Q: What does r2SCAN+rVV10 give for an isolated sheet of Tl2HfSe3 (#11) (number of layers: 1)?
A: The cleavage energy is 0.5 J/m2.

Q: What does HSE06+D3 give for an isolated sheet of 4H-AgI (2-layer slab)?
A: The cleavage energy is 0.2 J/m2.

Q: What does r2SCAN+D3(BJ) give for a sheet of BiSBr (P21/m) (2 layers)?
A: The cleavage energy is 0.2 J/m2.

Q: What does PET-OMAD-S+D3(BJ) (machine-learned potential) give for a sheet of ScSb5Se6Te3 (Cm) (2 layers)?
A: The cleavage energy is 0.8 J/m2.